formula, system, functional, "nearest-neighbour Te–Pb distance, charge state 0 [Å]", off-centre displacement of the Te atom at charge 0 [Å]
galena (PbS), sulfur-site tellurium (Te_S), DD-RSH-CAM, 3.11, 0.01